| crystal | space group | system | theory | remark | result |
|---|---|---|---|---|---|
| tetragonal ZnMgFe₄Mn₂N₂ | I4/mmm, #139 | - | r2SCAN meta-GGA | - | density of states within about 0.4 eV of the Fermi level 0.488 states/eV per atom; spin polarisation near the Fermi level -66.41 %; shear modulus (Hill average) 63.46 GPa; Young's modulus (Hill average) 168.5 GPa; largest spin moment on one atom 3.250 μB; energy of mixing from MnFe2ZnN and MnFe2MgN in the P4/mmm structure 4.913 meV/atom |
| Ba4Pd3 | I-43d | Ni substituting for Pd, 1 in 12 | r2SCAN meta-GGA | - | density of states within about 0.4 eV of the Fermi level 0.571 states/eV per atom |
| tetragonal InPt₂ScSr | I4̄m2, #119 | - | r2SCAN meta-GGA | - | density of states within about 0.4 eV of the Fermi level 0.613 states/eV per atom |
| monoclinic GaSc₄Te₂Se | P2/m, #10 | neutral Teᵢ, 32-atom cell | r2SCAN meta-GGA | doubtful: a label or description may not fit the structure that was computed | density of states within about 0.4 eV of the Fermi level 0.454 states/eV per atom |
| cubic Pt₆Mg₂B | Fm3̄m, #225 | - | TASK | - | density of states within about 0.4 eV of the Fermi level 0.460 states/eV per atom |
| tetragonal IrBa₂O₄ | I4/mmm, #139 | - | HISS | - | density of states within about 0.4 eV of the Fermi level 0.363 states/eV per atom |
| La2Cu3ZnAl4 | P-4m2 | neutral Cu-on-Al antisite (site 1 of 3), 30-atom cell | GGA-PBEsol | - | density of states within about 0.4 eV of the Fermi level 0.621 states/eV per atom |
| trigonal Ag₂Co₃ | P3m1, #156 | Pd_{Ag} (site 3 of 4), 25% Pd | HSE06 hybrid DFT | doubtful: the cell isn't fully relaxed | density of states within about 0.4 eV of the Fermi level 0.300 states/eV per atom; spin polarisation near the Fermi level -23.22 %; net spin moment of the cell 12.93 μB; largest spin moment on one atom 2.280 μB |
| BaW4O12 | Im-3m | neutral O vacancy, 34-atom cell | r2SCAN+SOC | - | density of states within about 0.4 eV of the Fermi level 0.242 states/eV per atom |
| tetragonal AlRu₅Ti₄ | P4/mmm, #123 | Hf_{Ti} (14-fold site), 25% Hf | HSE06 hybrid DFT | - | density of states within about 0.4 eV of the Fermi level 0.182 states/eV per atom |
| monoclinic ZnPd₂Sr | C2/m, #12 | neutral Vac_{Pd}, 36-atom cell | r2SCAN+SOC | - | density of states within about 0.4 eV of the Fermi level 0.338 states/eV per atom |
| monoclinic Ag₆Pt₅ | Cm, #8 | Au_{Pt} (next to 8 Ag and 4 Pt), 1 in 15 | HSE06 hybrid DFT | - | density of states within about 0.4 eV of the Fermi level 0.345 states/eV per atom |
| trigonal Sn₂PdPt₃La₂ | P3m1, #156 | neutral Vac_{La} (8-fold site), 32-atom cell | GGA-PBEsol | - | density of states within about 0.4 eV of the Fermi level 0.555 states/eV per atom |
| orthorhombic ReSnS₄ | Pmma, #51 | - | rev-vdW-DF2 | - | density of states within about 0.4 eV of the Fermi level 0.389 states/eV per atom |
| cubic Ag₇Ni | Fm3̄m, #225 | Mg_{Ag} (next to 12 Ag), 1 in 28 | vdW-DF-cx | - | density of states within about 0.4 eV of the Fermi level 0.380 states/eV per atom |
| CrPt5 | Amm2 | Mn substituting for Cr, 1 in 6 | GGA-PBEsol | - | density of states within about 0.4 eV of the Fermi level 1.304 states/eV per atom; spin polarisation near the Fermi level -3.90 %; net spin moment of the cell 2.383 μB; largest spin moment on one atom 3.714 μB |
| Ta2W4Mo | R-3m | - | GGA-PBEsol | - | density of states within about 0.4 eV of the Fermi level 0.412 states/eV per atom |
| Y6GeP2Se3 | P-1 | neutral P-on-Se antisite (site 2 of 2), 36-atom cell | GGA-PBEsol | doubtful: it relaxed to a cell whose proportions differ from the given one's by over 8% | density of states within about 0.4 eV of the Fermi level 0.263 states/eV per atom |
| tetragonal Al₂Co₂RhIrTi₂ | P4̄m2, #115 | - | GGA-PBEsol | - | density of states within about 0.4 eV of the Fermi level 0.579 states/eV per atom; spin polarisation near the Fermi level 30.13 %; largest spin moment on one atom 0.889 μB |
| orthorhombic ZnCu₂GeS₂Te₂ | Fmm2, #42 | neutral Zn_{Ge}, 32-atom cell | r2SCAN meta-GGA | - | density of states within about 0.4 eV of the Fermi level 0.266 states/eV per atom |
| monoclinic TiHfSSe₂Te | Pm, #6 | - | MN15-L | - | density of states within about 0.4 eV of the Fermi level 0.200 states/eV per atom |
| Sn4P5N3 | R3 | - | GGA-PBEsol | - | density of states within about 0.4 eV of the Fermi level 0.249 states/eV per atom; energy of mixing from SnN2 and SnP2 in the Pa-3 structure 60.15 meV/atom |
| MgFeC2O6 | R-3 | Cd substituting for Fe, 1 in 4 | MS1 | - | density of states within about 0.4 eV of the Fermi level 0.004 states/eV per atom; net spin moment of the cell 12 μB; largest spin moment on one atom 3.690 μB |
| hexagonal ScS (scandium monosulfide) | P6₃/mmc, #194 | Y_{Sc}, 1 in 18 | HSE06 hybrid DFT | - | density of states within about 0.4 eV of the Fermi level 0.415 states/eV per atom |
| rhombohedral SnInNi₃S₂ | R3̄m, #166 | neutral Vac_{In}, 28-atom cell | r2SCAN meta-GGA | - | density of states within about 0.4 eV of the Fermi level 0.444 states/eV per atom |
| orthorhombic MoScB₂ | Amm2, #38 | neutral Vac_{B} (8-fold site), 28-atom cell | r2SCAN meta-GGA | - | density of states within about 0.4 eV of the Fermi level 0.446 states/eV per atom |
| tetragonal Ag₂MgBa₂ | P4/mbm, #127 | neutral Vac_{Ag}, 30-atom cell | GGA-PBEsol | - | density of states within about 0.4 eV of the Fermi level 0.778 states/eV per atom |
| tetragonal PdTiZr | P4/mmm, #123 | - | GGA-PBEsol | - | density of states within about 0.4 eV of the Fermi level 0.787 states/eV per atom |
| rhombohedral Bi₆AuPd | R3̄, #148 | neutral Au_{Pd}, 32-atom cell | r2SCAN+SOC | - | density of states within about 0.4 eV of the Fermi level 0.514 states/eV per atom |
| rhombohedral SbAgSe₂ | R3̄m, #166 | - | GGA-PBEsol | - | density of states within about 0.4 eV of the Fermi level 0.181 states/eV per atom |
| cubic AuNi₄Hf | F4̄3m, #216 | neutral Au_{Ni}, 24-atom cell | r2SCAN meta-GGA | - | density of states within about 0.4 eV of the Fermi level 0.620 states/eV per atom |
| monoclinic FeNbScSi₂ | C2/m, #12 | - | v2-sregTM | - | density of states within about 0.4 eV of the Fermi level 0.747 states/eV per atom |